DFT results

According to r²SCAN, tin selenide (Sn<sub>6</sub>Se<sub>5</sub>) (C2/m, monoclinic) has a mean distance from the Sn site to its 5 nearest neighbours of 3.011 Å.
According to GGA-PBEsol, lanthanum manganese platinum arsenide (La<sub>2</sub>MnPt<sub>3</sub>As<sub>4</sub>) (P-4m2, tetragonal) (FM) has a calculated band gap of 0.0 eV.
At the r2SCANh level, magnesium nitride (Mg<sub>3</sub>N<sub>2</sub>) (P-3m1, trigonal) (biaxially strained by -1.5% in the (11-20) plane) shows a calculated smallest direct gap of 3.087 eV. In the lab, unstrained Mg3N2 (anti-bixbyite, Ia-3) shows a band gap of 2.8 eV.
According to HSE, InAl<sub>4</sub>As<sub>4</sub>Sb (R3m, rhombohedral) has a lattice constant a of 4.141 Å, a lattice constant c of 50.83 Å, a density of 4.250 g/cm³, a mean distance to the nearest neighbour of 2.494 Å, a shortest distance from As to its first shell of neighbours of 2.446 Å and a longest distance from As to its first shell of neighbours of 2.640 Å.
According to GGA-PBEsol, intermetallic In<sub>6</sub>GaBi (P4/mmm, tetragonal) (biaxially strained by -1.5% in the (100) plane) (remark: doubtful) has an energy relative to the unstrained cell of 1.561 meV/atom.
At the HSE level, MnSn2O2Cl2 (C2/m) (spins parallel) shows a calculated band gap of 3.5 eV.
According to GW (G0W0@HSE06), magnesium yttrium oxide (Mg<sub>3</sub>Y<sub>2</sub>O<sub>6</sub>) (R3m, rhombohedral) has a calculated smallest direct gap of 4.355 eV.
At the r²SCAN level, cobalt nickel vanadium antimonide (CoNiV<sub>2</sub>Sb<sub>4</sub>) (P-3m1, trigonal) shows a density of states within about 0.4 eV of the Fermi level of 0.747 states/eV per atom.